DFT results

Within r2SCAN+D3(BJ), Ca2AlTaO6 (Fm-3m) is found to have a volume of 11 Å³ per atom.

Within DFT-HSE06, ZnCaTeO₅ (C2/c, No. 15) is found to have a volume of 13 Å³ per atom.

Zn₄HgSTe₄ (R3m, No. 160) (+1% uniaxial deformation along [11̄00]) was studied in DFT-HSE06, where its volume equals 28 Å³ per atom.

chalcopyrite CuBSe2 (I-42d) (-3% biaxial strain in the (100) plane) was studied in HISS+SOC, where its volume equals 16 Å³ per atom.